{"compound": "NbTi₄Zr₂N₇", "space_group": "Immm", "system": "Mn substitutional on Ti (Mn_Ti) (site 1 of 2), dopant: Mn, 25%", "method": "HSE", "mean density of states in a window of roughly ±0.4 eV centred on EF [states/eV per atom]": 0.277, "spin polarization ratio near the Fermi energy [%]": -5.00, "cell spin magnetic moment [μ_B]": 4.429, "highest spin magnetic moment among all atomic sites [μ_B]": 4.193}
{"compound": "Nb6WRh", "space_group": "I4/mmm", "system": "neutral Rh-on-Nb antisite (8-fold site), 32-atom cell, from the pure elements", "method": "r²SCAN", "E_form [eV]": -0.58}
{"compound": "In₅Pt", "space_group": "Fmmm", "system": "Sn substitutional on In (Sn_In) (site 2 of 3), 1/20 substitution", "method": "GGA-PBEsol", "remark": "doubtful", "substitution energy [eV]": 0.15}
{"compound": "AlAg₁₂Mg₃", "space_group": "P4/mmm", "method": "optB88-vdW", "mean density of states in a window of roughly ±0.4 eV centred on EF [states/eV per atom]": 0.295}
{"compound": "PtTe", "space_group": "R3̄m", "system": "P substitutional on Pt (P_Pt), 1/14 substitution", "method": "r2SCAN+rVV10", "mean density of states in a window of roughly ±0.4 eV centred on EF [states/eV per atom]": 0.461}
{"compound": "TaW₂Nb", "space_group": "Immm", "method": "SCAN+rVV10", "theoretical electronic band gap [eV]": 0.00}
{"compound": "SnPbMgS₃(112̄0)", "space_group": "P3m1", "system": "9.9-Å-thick slab", "method": "HISS", "theoretical electronic band gap [eV]": 1.30}
{"compound": "ZnAg₂I₄", "space_group": "Pmn2₁", "method": "HSE12", "theoretical maximum bandgap in the neighbourhood of the Fermi energy [eV]": 3.628, "theoretical occupied-unoccupied gap [eV]": 3.628}
{"compound": "Li2SrSnSe4", "space_group": "I-42m", "system": "(100) surface, 7.0 Å film", "method": "HSE", "ionization potential [eV]": 6.90}
{"compound": "CuNa₅N₂", "space_group": "I4/mmm", "method": "MACE-MPA-0 (machine-learned potential)", "Debye temperature (elastic) [K]": 337.7}
{"compound": "Pb₃Zr₅Te", "space_group": "P6₃/mcm", "system": "neutral Pb monovacancy (V_Pb), 36-atom cell, μi = μi(pure element)", "method": "r2SCAN+SOC", "remark": "doubtful: it includes the strain energy of another functional's geometry", "E_form [eV]": 3.50}
{"compound": "MgO", "space_group": "Ibam", "system": "neutral O monovacancy (V_O) (site 1 of 3), 48-atom simulation cell", "method": "r²SCAN", "theoretical maximum bandgap in the neighbourhood of the Fermi energy [eV]": 2.157, "theoretical occupied-unoccupied gap [eV]": 1.817, "experiment": "undoped MgO (Fm-3m): band gap 7.8 eV (direct)"}
{"compound": "Hg₄SSe₂Te", "space_group": "Pmm2", "system": "As substitutional on Se (As_Se), 1/8 substitution", "method": "r²SCAN", "lattice constant a [Å]": 4.374, "lattice constant b [Å]": 8.777, "lattice constant c [Å]": 6.213, "average distance from the dopant site to its 4 nearest neighbors [Å]": 2.556, "atomic volume change ΔΩ/Ω0 [%]": -0.496}
{"compound": "MgPt2Si2", "space_group": "C2/m", "method": "r2SCAN+SOC", "mean density of states in a window of roughly ±0.4 eV centred on EF [states/eV per atom]": 0.266}
{"compound": "NbSe₂", "space_group": "P6₃/mmc", "system": "In substitutional on Nb (In_Nb) (site 2 of 2), 1/12 substitution", "method": "r2SCAN+D3(BJ)", "mean density of states in a window of roughly ±0.4 eV centred on EF [states/eV per atom]": 0.569}
{"compound": "bcc Nb", "system": "substitutional Rh atom (Rh_Nb), 1/32 substitution", "method": "r²SCAN", "lattice constant a [Å]": 3.293, "average distance from the dopant site to its 8 nearest neighbors [Å]": 2.822, "atomic volume change ΔΩ/Ω0 [%]": -1.103}
{"compound": "ZnMgCd₆S₈", "space_group": "Pm", "method": "PET-OMat-S (machine-learned potential)", "ΔHf [eV per atom]": -0.75}
{"compound": "CrPO₄F", "space_group": "C2/c", "method": "AK13", "highest spin magnetic moment among all atomic sites [μ_B]": 2.227}
{"compound": "LuYS₃", "space_group": "Cmcm", "method": "HSE", "lattice constant a [Å]": 3.770, "lattice constant b [Å]": 12.43, "lattice constant c [Å]": 9.394, "density [g cm⁻³]": 5.433, "mean nearest-neighbor separation [Å]": 2.661, "shortest interatomic distance [Å]": 2.627}
{"compound": "Ge4Se7O", "space_group": "P1", "method": "MACE-MPA-0 (machine-learned potential)", "isotropic aggregate VS [km/s]": 1.611, "Debye temperature (elastic) [K]": 176.2}
{"compound": "B2PAs", "space_group": "I-42d", "system": "S substituting for As, 1 in 10", "method": "HSE", "theoretical maximum bandgap in the neighbourhood of the Fermi energy [eV]": 1.790, "theoretical occupied-unoccupied gap [eV]": 0.000}
{"compound": "AgTi₃Te₆", "space_group": "R3̄", "method": "GGA-PBEsol", "mean density of states in a window of roughly ±0.2 eV centred on EF [states/eV per atom]": 0.620}
{"compound": "W₂TaS₃Se₃", "space_group": "Cm", "method": "HSEsol", "theoretical electronic band gap [eV]": 0.00}
{"compound": "Cd₂MgO₃(010)", "space_group": "Cc", "system": "15.6-Å-thick slab", "method": "HSE", "electron affinity χ [eV]": 4.18}